Simulation summary

We ran HSE06 hybrid DFT on Pr$_3$SiBr$_5$ (space group C2/m) (remark: 4f levels left out) and found that its theoretical smallest direct gap is 1.66 eV and its theoretical electronic band gap E$_g$ with SOC included is 1.58 eV.
When Hf$_2$SnO$_6$ (space group P4$_2$/mnm) is calculated with HSE06 hybrid DFT, the theoretical smallest direct gap is 4.71 eV, the mass density is 8.49 g cm⁻³ and the E$_{hull}$ (compound itself excluded from the hull) is 42 meV per atom.
We ran HSE06 hybrid DFT on CaMgGeO$_4$ olivine and found that its theoretical smallest direct gap is 5.56 eV.
We ran HSE06 hybrid DFT on Ag2ZnBe3Al2Te8 (space group P1) and found that its theoretical smallest direct gap is 2.71 eV.